{"formula": "Sc4Pt2CuZn", "sg": "R-3m", "case": "(11-20) surface, 11.5 Å film", "xc": "HISS", "electronic DOS in a window of about ±0.2 eV centered on the Fermi energy [states/eV per atom]": 0.506}
{"formula": "trigonal Ta2W2SSe7", "sg": "P3m1", "case": "Se_Ta[0] (site 2 of 2), 36-site supercell", "xc": "r2SCAN+D3(BJ)", "electronic DOS in a window of about ±0.4 eV centered on the Fermi energy [states/eV per atom]": 0.235}
{"formula": "Mo2Ir5Pt", "sg": "Amm2", "xc": "MACE-MPA-0 (machine-learned potential)", "V/N [Å³/atom]": 14.6}
{"formula": "trigonal Ti3TaSn2", "sg": "P-3m1", "xc": "DFT (PBEsol)", "V/N [Å³/atom]": 17.7}